Computed values

Calculations on tricarbonyl(trimethylenemethane)ruthenium adsorbed on a full inhibitor layer of butanal (bound by butanal → C4H7O* + ½ H2; 3.8 per nm²), less one molecule per cell, on Ru (0001), bare (1.57 nm² slab cell, gas phase at 10 Pa) with transition-state theory on optB88-vdW//r²SCAN+rVV10 (remark: not checked against measurements; with estimated vibrations) yield a log10 of the equilibrium fractional coverage of the molecular (non-dissociated) precursor state at 250 °C, ignoring its reactions of -8.4.